DFT results

[DFT (r2SCAN)] Nb14RhIr in Cmmm, No. 65: ΔHf = -0.2 eV per atom